## CaWF6 (R-3, No. 148)
r2SCAN results
atomic volume: 17 A^3/atom

## dinickel orthosilicate (3 1 1) (Fd-3m, No. 227)
r²SCAN+U results
surface energy: 2.0 J/m²

## Mg2FeIr5B2 (P4/mbm), neutral Fe vacancy, Fe-rich
r2SCAN results
formation energy E_f: 2.2 eV

## InPS4 (1 0 0) (I-4, No. 82)
the study of adsorption in HSE06+D4 (starting from r²SCAN+rVV10's structures) results
energy of adsorption of CO from the D4-corrected HSE06 hybrid functional: -0.41 eV

## TiPd15B8 (Cm)
r2SCAN results
net magnetic moment μ: 0.0 μB per atom

## La4Pb2Bi (1 0 0) (I-42d, No. 122)
r²SCAN+rVV10 results
surface energy: 0.9 J/m²

## Sr4PdBi8 (Pmm2, No. 25)
r²SCAN+rVV10 results
volumetric mass density: 8.51 g/cm^3
energy relative to the most stable decomposition products: 26 meV atom⁻¹
cohesive energy of the solid: 3.19 eV/atom
density of states at the Fermi energy: 0.35 per eV per atom

## Cu2BeSiS4 (I-42m, No. 121), elements: metals
HSE06 results
minimum site-exchange energy of two unlike atoms: 0.21 eV

## Nb4CrSi3 (2 1 1) (I4/mcm, No. 140)
r2SCAN results
surface energy: 2.5 J/m²

## rock-salt RbCl (Fm-3m)
r²SCAN+rVV10 results
E_f: -2.3 eV/atom
lab value: formation enthalpy -435.4 kJ/mol (298 K)

## tungsten digermanide (0 0 1) (I4/mmm, No. 139)
PET-MAD results
adsorption energy of intact H2O from a machine-learned potential, with geometries optimized by the same potential: -0.15 eV

## ditantalum silicide (3 1 2) (I4/mcm, No. 140)
r2SCAN results
surface energy: 2.8 J/m²

## TaNi6Al (P63/mmc, No. 194), point defect C_{i}
r2SCAN results
C–host binding energy for a single guest atom: -1.69 eV
relaxation volume Ω_rel of an interstitial carbon atom: 8.9 Å3
difference in total cell magnetic moment (with minus without one interstitial C atom): 0.00 Bohr magnetons

## Ti2ZnGa3 (1 3 1) (Cmmm, No. 65)
r2SCAN results
surface energy: 1.5 J/m²

## MnCo3Si4 (R3)
r2SCAN results
volumetric mass density: 6.62 g/cm^3
energy relative to the most stable decomposition products: 33 meV atom⁻¹
cohesive energy of the solid: 4.91 eV/atom
density of states at the Fermi energy: 0.07 per eV per atom

## Ti6ON5 (1 3 1) (C2/m, No. 12)
r²SCAN+rVV10 results
surface energy: 1.8 J/m²

## HgCdTe2 (R3m, No. 160), point defect F_{i}
r²SCAN+rVV10 results
F–host binding energy for a single guest atom: 2.29 eV
relaxation volume Ω_rel of an interstitial fluorine atom: -4.7 Å3
difference in total cell magnetic moment (with minus without one interstitial F atom): 0.00 Bohr magnetons

## calcium tetraboride (2 2 1) (P4/mbm, No. 127)
LDA results
surface energy: 2.2 J/m²

## Li2ZnSiS4 (I-4, No. 82)
HSE06 results
calculated minimum direct energy gap: 4.53 eV

## Cs2RbSbCl6 (Fm-3m)
r²SCAN+rVV10 results
atomic volume: 36 A^3/atom

## Ba3Pt2Zn2As4 (C2/m, No. 12), point defect Va_{Ba}×, Ba-rich
r2SCAN results
formation energy E_f: 3.2 eV

## Mo2Si (3 1 2) (I4/mcm, No. 140)
r2SCAN results
electron work function: 4.5 eV

## CoZrF6 (R-3)
HSE06 results
calculated energy gap: 5.1 eV

## scandium monosilicate (C2/c, No. 15)
the study of doping limits (r²SCAN, against HSE06's band edges) results
lowest Fermi level attainable by p-type doping, referenced to the VBM: 1.07 eV

## PtSi3P2 (P1, No. 1)
r²SCAN+rVV10 results
modulus of rigidity (G): 92 GPa
modulus of elasticity: 225 GPa

## Ni2FeO4 (3 1 0) (Fd-3m, No. 227)
RPBE results
adsorption energy of atomic oxygen at the GGA-RPBE level: 1.83 eV
adsorption energy of atomic chlorine at the GGA-RPBE level: -0.41 eV
ΔE_O* − ΔE_Cl* (RPBE): 2.25 eV

## ullmannite-type NiSbSe (1 0 0)
RPBE results
adsorption energy of atomic hydrogen at the GGA-RPBE level: 0.23 eV

## La2ZrSe5 (Pnma, No. 62)
r²SCAN+rVV10 results
calculated minimum direct energy gap: 1.07 eV

## Zr2Co2Ga (P4/mbm)
r2SCAN results
E_f: -0.4 eV/atom

## wurtzite-derived Zn3WN4
r²SCAN+rVV10 results
calculated minimum direct energy gap: 3.18 eV

## Hf3C2N (10-12) (P-3m1, No. 164)
r2SCAN results
electron work function: 3.0 eV

## C15 ZrMo2 (3 3 1) (Fd-3m, No. 227)
r2SCAN results
electron work function: 3.7 eV